HSE06+D3 gives SrCaPb (Pnma, No. 62) a formation energy per atom of -0.74 eV atom⁻¹.
DD-r²SCANH with spin-orbit coupling gives SrSeO3 (Pnma, No. 62) an offset of the lowest direct gap above the band gap computed with DD-r²SCANH of 0.10 eV.
r2SCAN predicts that rutile WO2 (P42/mnm, No. 136) has a ρ of 10.87 g/cm^3, an E_hull (compound itself excluded from the hull) of 88 meV/atom and a density of states at the Fermi level of 0.26 per eV per atom. Experimentally, WO2 (P21/c) has a density of 11.05 g/cm³.
r2SCAN predicts that Co5Sn7 (I4mm) has a ρ of 8.78 g/cm^3, an E_hull (compound itself excluded from the hull) of 84 meV/atom, a cohesive energy of the solid of 3.75 eV atom⁻¹ and a density of states at the Fermi level of 0.41 per eV per atom.